Simulation summary

According to SevenNet-l3i5 (machine-learned potential), NiAl2Cu3 (space group Pmmm) has a ΔEf of -0.3 eV/atom.

According to MACE-MPA-0 (machine-learned potential), Cs2Ca2PAs (space group I-4m2) has a ΔEf of -0.8 eV/atom.

According to AM05, Sr₂AgBi (space group Fm3̄m, No. 225) (remark: doubtful: it includes the strain energy of another functional's geometry) has a ΔEf of -0.6 eV/atom.

At the rev-vdW-DF2 level, ordered Cs₀.₅Na₀.₅Mg₀.₅Cd₀.₅Bi (space group Pmm2, No. 25) (remark: doubtful: it includes the strain energy of another functional's geometry) shows a ΔEf of -0.4 eV/atom.

According to mBEEF, NaLi₂AcBi₂ (space group P3̄m1, No. 164) has a ΔEf of -0.8 eV/atom.

At the SevenNet-0 (machine-learned potential) level, ZnRhF₆ (space group P3, No. 143) shows a ΔEf of -1.7 eV/atom.

According to r2SCAN+rVV10, Y₂FePt₃Si₄ (space group P4̄m2, No. 115) has a ΔEf of -1.0 eV/atom.

At the PBEsol level, SrCoGaO₆ (space group P312, No. 149) (remark: doubtful: the run may have ended in a false, metastable or unconverged electronic or spin state) shows a ΔEf of -1.3 eV/atom.

At the RPA@r2SCAN level, WIrCu (space group I4mm, No. 107) shows a ΔEf of 0.1 eV/atom.

At the LDA level, ordered Mg₀.₂₅Cd₀.₅Zn₀.₂₅Te (space group R3m, No. 160) (remark: doubtful: it includes the strain energy of another functional's geometry) shows a ΔEf of -0.4 eV/atom.

According to r2SCAN+rVV10, NbNi4 (space group I4/m) has a ΔEf of -0.2 eV/atom.

According to SCAN+rVV10, Cs₃ReH₆ (space group Fm3̄m, No. 225) has a ΔEf of -0.1 eV/atom.

At the HSE06 level, VCu₂ (space group Immm, No. 71) shows a ΔEf of 0.2 eV/atom.

At the BEEF-vdW level, Fe₇Ni (space group P2/m, No. 10) (remark: doubtful: it includes the strain energy of another functional's geometry) shows a ΔEf of 0.0 eV/atom.

According to TPSS, AgAlSe2O8 (space group C2/m) (remark: doubtful: it includes the strain energy of another functional's geometry) has a ΔEf of -1.0 eV/atom.

According to LDA, Ta₃Nb₂VAs₃P₃ (space group C2, No. 5) (remark: doubtful: it includes the strain energy of another functional's geometry) has a ΔEf of -0.8 eV/atom.

At the GAM level, SrSnF₆ (space group R3̄, No. 148) shows a ΔEf of -3.2 eV/atom.

At the HSE06 level, Cu₂MgSnSTe₃ (space group Cm, No. 8) (remark: doubtful: it includes the strain energy of another functional's geometry) shows a ΔEf of -0.5 eV/atom.

According to MS2, NiSiP₂ (space group P4̄m2, No. 115) (remark: doubtful: it includes the strain energy of another functional's geometry) has a ΔEf of -0.2 eV/atom.

According to PBEsol, Cu₅Al₃ (space group P3m1, No. 156) has a ΔEf of 0.0 eV/atom.

According to PET-MAD-S 1.6 (machine-learned potential), ordered Pt₂AgIn₀.₅Ga₀.₅ (space group P4/mmm, No. 123) has a ΔEf of -0.4 eV/atom.

At the PBEsol level, ZnCrF₆ (space group R3̄, No. 148) shows a ΔEf of -2.4 eV/atom.

According to PBEsol+D3(BJ), Cu7Ag (space group P-6m2) (remark: doubtful: it includes the strain energy of another functional's geometry) has a ΔEf of 0.1 eV/atom.

At the r2SCAN level, ordered CaPdSn₁.₅Ge₀.₅ (space group Cm, No. 8) shows a ΔEf of -0.7 eV/atom.